(001) ordered In<sub>0.75</sub>Ga<sub>0.25</sub>N surface (space group Cm), outermost layer half a layer of In, subsurface In and N, from the bulk band edges by hybrid DFT (HSE06) → conduction band minimum below the vacuum level 3.87 eV
KBiP₂S₆ (space group P2₁), (10-1) surface, outermost layer S, subsurface 2 S, from the bulk band edges by DFT (r2SCAN) → conduction band minimum below the vacuum level 3.61 eV
(010) ordered PbZr<sub>0.5</sub>Ti<sub>0.5</sub>O<sub>3</sub> surface (space group Cm), outermost layer half a layer of O, subsurface Pb<sub>2</sub>ZrTiO<sub>2</sub>, from the bulk band edges by DFT (r2SCAN) → conduction band minimum below the vacuum level 3.14 eV
(10-14) B<sub>6</sub>Ba<sub>2</sub>CaO<sub>12</sub> surface (space group R-3c), outermost layer O (out of BaO), subsurface Ba (out of BaO) and B, from the bulk band edges by DFT (r2SCAN) → conduction band minimum below the vacuum level 1.37 eV
(112) Hf<sub>3</sub>O<sub>12</sub>Y<sub>4</sub> surface (space group P-1), outermost layer O, subsurface O and 4 O, from the bulk band edges by hybrid DFT (HSE06) → conduction band minimum below the vacuum level 1.24 eV
(010) B<sub>2</sub>LaLiO<sub>6</sub>Rb<sub>2</sub> surface (space group P2<sub>1</sub>/c), outermost layer 2 O, subsurface B, from the bulk band edges by hybrid DFT (HSE06) → conduction band minimum below the vacuum level 0.58 eV
(10-11) Ba<sub>2</sub>O<sub>6</sub>TeZn surface (space group R-3m), outermost layer half a layer of Te, subsurface ZnO<sub>2</sub>, from the bulk band edges by hybrid DFT (HSE06) → conduction band minimum below the vacuum level 2.39 eV
(110) Ba<sub>2</sub>CoGe<sub>2</sub>O<sub>7</sub> surface (space group P-42<sub>1</sub>m), outermost layer GeO, subsurface 2 O, from the bulk band edges by r2SCAN+U → conduction band minimum below the vacuum level 2.79 eV